ScGa2AlO6 (R3, no. 146) by DFT-HSE06 => computed minimum direct band gap 6.06 eV, computed electronic band gap E_g with SOC included 5.98 eV
Na2ZrAs2 (P-3m1) by DFT-r2SCAN => atomic volume 22.9 Å³ per atom
Pb3O2Se (C2/m, no. 12) by DFT-HSE06 => computed minimum direct band gap 0.30 eV
CsNi2S4 (R-3m, no. 166) by DFT-PBE => maximum local moment m_max 0.32 μ_B, magnetization 0.00 T, magnitude of the spin polarisation of the Fermi-level density of states 0.0 %, energy of the lowest non-ferromagnetic order relative to the ferromagnetic state 0.0 meV per magnetic atom